Calculated properties

Calculations on a S–Mg defect pair (S(O)–Mg(Hf)) in baddeleyite-type HfO2 (charge -2, on the O site with 3 Hf at 2.04 to 2.14 Å) with DFT-r2SCAN yield a Bader charge of O (mean over 2 atoms 2.3 Å from the defect's centre) of -1.31 e, a Bader charge of O (one atom 2.4 Å from the defect's centre) of -1.36 e, a Bader charge of O (one atom 2.6 Å from the defect's centre) of -1.31 e, a Bader charge of O (one atom 2.7 Å from the defect's centre) of -1.39 e, a Bader charge of O (one atom 3.1 Å from the defect's centre) of -1.38 e and a Bader charge of Hf (one atom 3.1 Å from the defect's centre, the lower in value of 2 sorts there) of 2.56 e.
With DD-PBE0 on HSE06 geometries, we obtain for Tc on the Si site (Tc(Si)) in low quartz (SiO2) (charge +1, spin 1, about C2 symmetry, nucleus: Tc with 4 O at 1.80 Å, part of the defect and with the most spin) a net spin on the atom (in its Voronoi cell) of 1.431 electrons.